DFT results

When Zn$_5$SeS$_4$ [I$\bar{4}$m2] (temperature: 1200) is calculated with PET-MAD, by classical dynamics, the mean linear thermal expansion coefficient from 300 to 1200 K by molecular dynamics with a universal interatomic potential is 10.4 ×10⁻⁶ K⁻¹.